Computed values

compound; space group; system; theory; γ_surf [J m-2]
monoclinic ordered Al0.25Ga0.75N; #8; (010) slab, 4.7 Å film; GGA-PBEsol; 2.1
monoclinic ordered In0.8Al0.2As; #8; (010) slab, 6.5 Å film; GGA-PBE; 0.5
delta′-Ti2N; #141; (110) slab, 5.8 Å film; SevenNet-l3i5 (machine-learned potential); 2.0
rhombohedral ordered Sc0.5Al0.5N; #166; (11-20) slab, 7.6 Å film; GGA-PBEsol; 2.9